formula; space group; theory; calculated VBM–CBM gap [eV]
Cs2ReCl6 (cesium hexachlororhenate(IV)); Fm-3m; HSE06 hybrid DFT; 3.0